## NaRh2P (P4mm)
the learned potential PET-MAD, at its own relaxed structure and not DFT's results
equilibrium volume predicted by a machine-learned interatomic potential: 18.27 Å^3/atom
formation energy from a machine learning potential at its own optimized geometries: -0.463 eV/atom
formation energy with respect to competing phases, with relaxations and energies from the same ML interatomic potential: 165 meV/atom

## Mn2TeO6 (P-31m)
DFT (PBE) results
largest local moment: 2.30 Bohr magnetons
magnetic polarization J: 0.00 T
energy of the lowest non-ferromagnetic order relative to the ferromagnetic state: -44.8 meV per magnetic atom